DFT results

At the rev-vdW-DF2//PBE0-D3(BJ) level, the gas-phase reaction CH3CH2OH → CH3CHOH + H (remark: not checked against measurements) shows a reaction enthalpy at 298 K of 384.6 kJ/mol. According to r2SCAN, an antimony dopant on a tin site (SbSn) in tetragonal rutile stannic oxide (net charge +1 e) has a Bader charge of O (mean over 6 atoms 2.0 Å from the defect's centre) of -1.27 e, a Bader charge of Sn (mean over 2 atoms 3.2 Å from the defect's centre) of 2.58 e, a Bader charge of O (mean over 4 atoms 3.6 Å from the defect's centre) of -1.28 e and a Bader charge of Sn (mean over 3 atoms 3.7 Å from the defect's centre) of 2.58 e. At the PBEsol ΔSCF on r²SCAN+rVV10 geometries level, a Cl atom (in Cl3Sn; bonded to Sn, and to Al of the surface; one of 3 alike) of reacted SnCl4 (split into Cl3Sn (on Al and O) and Cl (on Al)) on bare α-Al2O3(0001) (coverage 0.73 per nm²) (remark: its lab check passed, but had no case like this; other products may be lower; less sure, as electrons probably drifted into a level that the hole pulls down) shows a core-level Cl 2p3/2 binding energy (from the vacuum level of the adsorbate-free surface, calibrated to one measured line) of 205.65 eV. According to RPBE//rev-vdW-DF2, the decomposition of surface-bound CH3CH(CH3)OH to surface-bound CH3CH(CH3)O and hydrogen adatom on Mo(110) has an activation barrier from the adsorbed reactant of 0.37 eV and an energy of the transition state relative to the gas-phase reactant of 0.24 eV. According to r²SCAN+rVV10, the etch step (*O)3Si(OCH3) + H2O(g) → (*O)2Si(OCH3)(OH) + *OH (H2O breaking the Si-O back bond) on α-cristobalite SiO2(101) surface with 4.9 single silanols/nm² (A_cell = 1.63 nm²) (remark: charges from the smooth valence density) has a Bader charge of the reacting Si atom at the transition state of 3.24 e and a Bader charge of the reacting H atom at the transition state of 0.68 e. According to HSE06, a substitutional copper dopant (CuC) in cubic C (carbon) in Fd-3m, cubic (charge 0, spin 3/2, about Td symmetry, nucleus: Cu with 4 C at 1.79 Å, part of the defect and with the most spin) has a net spin on the atom (in its Voronoi cell) of 0.714 electrons, a net s spin on the atom (in its PAW sphere) of -0.011 electrons, a net p spin on the atom (in its PAW sphere) of 0.226 electrons and a net d spin on the atom (in its PAW sphere) of 0.425 electrons. At the HSE06 on r²SCAN geometries level, an O atom (neighbours Ga at 1.84 Å (which has 4 O), Ga at 1.84 Å (4 O), Zn at 2.05 Å (4 O); 2.13 Å from the defect) at an O vacancy (charge +2; the missing O was bonded to 1 Ga and 2 Zn; nearest metals Ga at 1.9 Å, Zn at 2.9 Å, Ga at 2.9 Å, Zn at 3.0 Å and Zn at 3.1 Å) in amorphous GaZnO_x (Ga/Zn = 2/1) (remark: such values missed their lab check; a learned potential made the glass) shows a quadrupole coupling C_Q of ¹⁷O of 4.63 MHz and a field-gradient asymmetry η of 0.84. According to r2SCAN, an O atom (neighbours Ga at 1.86 Å (which has 4 O), Zn at 2.01 Å (3 O), Zn at 2.04 Å (4 O), In at 2.56 Å (6 O); 2.45 Å from the defect) at an O vacancy (charge +2; the missing O was bonded to 2 Ga and 2 Zn; nearest metals Zn at 2.1 Å, Ga at 2.3 Å, Ga at 2.4 Å, Zn at 2.4 Å and Ga at 2.9 Å) in low-density a-InGaZnO4 model with ρ = 5.53 g·cm⁻³ (remark: not checked against measurements; a learned potential made the glass; without the cell's charged background, about 0.2 eV higher per unit of positive charge; with the core hole its sign may differ) has an initial-state O 1s binding-energy shift (relative to its element's mean in the defect-free film) of 0.23 eV and an initial-state O 1s binding-energy shift (relative to the same atom without the defect) of 1.03 eV. According to r²SCAN-D4//ωB97X-D3(BJ), the gas-phase dissociation BH3(NCMe) → BH3 + MeCN (NCMe: acetonitrile) (remark: not checked against measurements) has a bond dissociation energy at 0 K of 1.05 eV. According to PBE0-D3(BJ), the gas-phase reaction Se(iBu)2 → SeH(iBu) + Me2C=CH2 (remark: not checked against measurements) has an activation enthalpy at 298 K (one step) of 266.9 kJ/mol and an activation entropy at 298 K and 1 bar (one step) of 19 J/(mol K). According to ωB97M-V//ωB97X-D3(BJ), the gas-phase dissociation SiHCl⁺ → SiCl + H⁺ (remark: not checked against measurements) has a dissociation energy at 0 K of 7.46 eV. According to B2GP-PLYP-D3(BJ)//ωB97X-D3(BJ), gaseous SiH(NEt2) (name: (diethylamido)hydridosilicon) (remark: not checked against measurements) has a vertical ionization energy of 8.17 eV and an adiabatic ionization energy of 7.70 eV.